Simulation summary

r2SCAN+rVV10 gives BF3/monolayer MoS2, freestanding (coverage 0.72 per nm², intact) a shortest non-bonded adsorbate B to surface S distance of 2.91 angstrom and a largest change in B-F bond length on adsorption of 0.004 angstrom.